[AM05] Ti₂PtZn (P4/mmm, no. 123): density of states within about 0.2 eV of the Fermi level = 0.979 states/eV per atom, mean Fermi velocity = 2.940 10⁵ m/s
[r²SCAN+rVV10] TiReS₄ (P6̄m2, no. 187), 6 GPa: density of states within about 0.2 eV of the Fermi level = 0.728 states/eV per atom
[GGA-PBEsol] TaNbCN (P3m1), +1% uniaxial strain along [1-100]: density of states within about 0.2 eV of the Fermi level = 0.509 states/eV per atom, mean Fermi velocity = 3.725 10⁵ m/s
[PW91] post-perovskite CaIrO₃: density of states within about 0.2 eV of the Fermi level = 0.612 states/eV per atom
[WC] ScPtSn₂ (P4/mmm, no. 123): density of states within about 0.2 eV of the Fermi level = 0.486 states/eV per atom
[WC] rock-salt GaTe, 4 GPa: density of states within about 0.2 eV of the Fermi level = 0.357 states/eV per atom
[GGA-PBEsol] LuZr (Cm, no. 8), under uniaxial strain of -2.4% in the [010] direction: density of states within about 0.2 eV of the Fermi level = 1.227 states/eV per atom, energy relative to the unstrained cell = 5.267 meV/atom, uniaxial stress, positive in tension = -2.764 GPa
[revPBE] Cd₃STe₂ (P3̄m1, no. 164): density of states within about 0.2 eV of the Fermi level = 0.260 states/eV per atom
[r²SCAN+rVV10] 1T-TiSSe: density of states within about 0.2 eV of the Fermi level = 0.164 states/eV per atom, mean Fermi velocity = 3.407 10⁵ m/s
[LAK] Ta3Ge4Si2 (C2), +2.25% shear strain between [010] and [001]: density of states within about 0.2 eV of the Fermi level = 0.347 states/eV per atom
[LDA] PdNi₃Ge₄ (Pm, no. 6): density of states within about 0.2 eV of the Fermi level = 0.297 states/eV per atom
[LDA] BaPbTi₂S₆ (P4/mmm, no. 123): density of states within about 0.2 eV of the Fermi level = 0.292 states/eV per atom